DFT results

crystal; symmetry; theory; formation enthalpy [eV per atom]
Rb3Mg2Br2Cl5; I4/mmm; r2SCAN+rVV10; -2.20